{"formula": "Pb5S5SeSn", "sg": "No. 6", "xc": "PET-OMat-S (machine-learned potential)", "formation energy [eV/atom]": -0.53}
{"formula": "IrMo4RuTaW", "sg": "No. 25", "xc": "PBEsol", "formation energy [eV/atom]": -0.08}
{"formula": "F6NbPb", "sg": "No. 225", "xc": "PBEsol", "formation energy [eV/atom]": -2.70}
{"formula": "Ba2MgF6", "sg": "I4/mmm", "xc": "HSE06", "formation energy [eV/atom]": -3.90}
{"formula": "W3Mo3Al2", "sg": "R32", "xc": "PET-MAD-S 1.6 (machine-learned potential)", "formation energy [eV/atom]": -0.15}
{"formula": "Si2TaZr2", "sg": "No. 127", "xc": "BEEF-vdW", "formation energy [eV/atom]": -0.83}
{"formula": "SiZnZr2", "sg": "No. 38", "xc": "r2SCAN+D3(BJ)", "formation energy [eV/atom]": -0.71}
{"formula": "F6RaSn", "sg": "No. 148", "xc": "HSE06", "remark": "doubtful: it includes the strain energy of another functional's geometry", "formation energy [eV/atom]": -3.19}
{"formula": "Mg6SSeTe4", "sg": "No. 5", "xc": "PBEsol", "formation energy [eV/atom]": -0.97}
{"formula": "Al5InSb6", "sg": "No. 157", "xc": "PBEsol", "formation energy [eV/atom]": -0.10}
{"formula": "Al12Ru", "sg": "No. 204", "xc": "PET-OMat-S (machine-learned potential)", "formation energy [eV/atom]": -0.17}
{"formula": "AuBi2Te", "sg": "No. 166", "xc": "PET-OMat-S (machine-learned potential)", "formation energy [eV/atom]": -0.06}